DFT results

With r2SCAN on r2SCAN+rVV10 geometries, we obtain for a 6-cation-layer (0001) free-standing slab of La₂O₃ in the hexagonal P-3m1 phase (bare surfaces, 2 × 2 lateral supercell, indices for lattice parameters 3.9, 3.9 and 6.1 Å) (remark: not checked against measurements) a γ_surf (mean of both faces) of 0.79 J m-2, an excess energy over the bulk hexagonal (P-3m1) phase of 219.8 meV per cation and an abs(E_vac(top face) − E_vac(bottom face)) of 0.00 eV.

Calculations on a freestanding Hf₀.₅Zr₀.₅O₂ membrane with (211) faces and 5 cation layers, derived from the antipolar orthorhombic Pbca polymorph (4 NH-for-O substitution(s) per 90 Å² surface cell on each side, layer-by-layer Hf/Zr ordering, indices of the 10.0 × 5.2 × 5.1 Å bulk cell) with one-shot HSE06 on r2SCAN+rVV10 orbitals and geometries (remark: not checked against measurements) yield a γ_surf (mean of both faces, relative to the crystal and free NH3 and H2O at 0 K) of 1.90 J m-2, a total energy referenced to the monoclinic (P21/c) bulk crystal and isolated NH₃ and H₂O at T = 0 K of 589.8 meV per cation, an energy of the parent bulk crystal relative to the bulk monoclinic (P21/c) phase of 54.8 meV per cation and a reaction energy ΔE per replacement of O with NH on the pristine film, consuming NH₃ and releasing H₂O (negative if favourable) of 0.997 eV.

With r2SCAN+rVV10, we obtain for a free-standing HfO₂ slab (parent phase: non-polar orthorhombic Pbcn, orientation: (111), cation layers: 5) (indexing cell 4.9 × 5.7 × 5.2 Å, biaxial strain: -3%, adsorbates: none) (remark: not checked against measurements; it may have no barrier to the lower form; only metastable) a γ_surf (mean of both faces, relative to the equally strained crystal) of 1.61 J m-2, an energy with respect to strain-free monoclinic bulk (P21/c) of 639.9 meV per cation, an E_rel with respect to the lowest minimum located for this film of 68 meV per cation and an abs(E_vac(top face) − E_vac(bottom face)) of 0.74 eV.

Calculations on free-standing TiO₂(100) (α-PbO₂-type parent phase, Pbcn, No. 60, thickness of 6 cation layers) (indexed with a = 4.5 Å, b = 5.5 Å, c = 4.9 Å, coverage of 1 HF per 27 Å² on each surface) with one-shot HSE06 on r2SCAN+rVV10 orbitals and geometries (remark: not checked against measurements) yield a γ_surf (mean of both faces, relative to the crystal and free HF at 0 K) of 0.22 J m-2 and an energy of adsorption on the initially bare film, per HF (negative when energetically favoured) of -1.785 eV.

Calculations on a substrate-free cubic CeO₂ film (Fm-3m fluorite phase, (111) orientation, 5 cation layers) (51 Å² surface cell, 3 O swapped for NH on each of the top and bottom faces) with one-shot HSE06 on r2SCAN+rVV10 orbitals and geometries (remark: not checked against measurements) yield a γ_surf (mean of both faces, relative to the crystal and free NH3 and H2O at 0 K) of 2.03 J m-2, an energy relative to the bulk cubic (fluorite, Fm-3m) phase and free NH3 and H2O at 0 K of 645.2 meV per cation and a reaction energy ΔE per replacement of O with NH on the pristine film, consuming NH₃ and releasing H₂O (negative if favourable) of 1.298 eV.

Calculations on a free-standing (110) film of 8 cation layers cut from polar orthorhombic (Pca21) ZrO2 (polar axis c, with 3 × (O replaced by 2 F) on each face per 37 Å² cell) with r2SCAN+rVV10 (remark: not checked against measurements; it may have no barrier to the lower form; only metastable) yield a γ_surf (mean of both faces, relative to the crystal and free HF and H2O at 0 K) of -0.98 J m-2, a total energy referenced to the monoclinic (P21/c) bulk crystal and isolated HF and H₂O at T = 0 K of -249.5 meV per cation, an E_rel with respect to the lowest minimum located for this film of 19 meV per cation and an abs(E_vac(top face) − E_vac(bottom face)) of 0.00 eV.

Calculations on an unsupported 6-cation-layer slab model of the rutile (P42/mnm) GeO₂ (101) surface (2×1 slab, coverage of 2 NH₃ per 46 Å² on each face) with LDA on r2SCAN+rVV10 geometries (remark: not checked against measurements) yield a γ_surf (mean of both faces, relative to the crystal and free NH3 at 0 K) of 0.43 J m-2, an E_rel (refs. bulk P42/mnm rutile and free NH₃, 0 K) of 104.7 meV per cation and an energy of adsorption on the initially bare film, per NH₃ (negative when energetically favoured) of -2.182 eV.

With DFT (PBEsol), we obtain for the (331) surface of TiN (space group Fm-3m) (unreconstructed, vicinal to Ti-ended (111), lowest-energy edge termination in PBEsol at midway chemical potentials, whose least coordinated atom is Ti with 3 neighbours, with 0.67 more N atoms per period than the crystal and its terraces would have) (remark: not checked against measurements) a γ_surf (chemical potentials midway between the pure elements' limits) of 3.22 J m-2.

With LDA on rescaled PBEsol geometries, we obtain for the (5 5 -1) surface of Ir (space group Fm-3m) (unreconstructed, vicinal to (110)) (remark: not checked against measurements) a γ_surf of 3.40 J m-2.